First-principles data

Calculations on the vacancy-Ti pair (V_Hf–Ti_Hf) in monoclinic hafnium oxide [P2₁/c, monoclinic] with hybrid DFT (HSE06) (remark: Ti_Hf–v_Hf(-4) may not be converged; Ti_Hf–v_Hf can rearrange into a lower defect; v_Hf(-4) may not be converged) yield a pairing energy (energy cost of separating the pair) for Ti_Hf× + V_Hf′′′′ ⇌ (Ti_Hf–V_Hf)′′′′ of 0.66 eV.